formula  symmetry  functional  remark  total magnetic moment per atom [μB/atom]
KAlS2  P-43m, #215  DFT-r2SCAN  -  0.00
SrAu3  P63/mmc, #194  DFT-PBE  -  0.00
NaAuCO3  Cmmm  HSE06+D3  -  0.00
V3O4  Fdd2  r2SCAN+U  -  0.00
half-Heusler MgNiSb  -  DFT-PBE  -  0.00
Si5O8Br4  I-4, #82  DFT-r2SCAN  -  0.00
Pd2S3Cl  C2/m  rev-vdW-DF2  -  0.00
Cs2CrI4Br  I4mm, #107  r2SCAN+U  the magnetic order is undecided  0.00
alpha-AgVO3  C2/c  DFT-PBEsol  -  0.00
NaMg2B2  P63/mmc, #194  DFT-r2SCAN  -  0.00
Ag2SnSe3  Imm2  r2SCAN+rVV10  -  0.00
Cr3VS4  P-1, #2  DFT-r2SCAN  -  0.00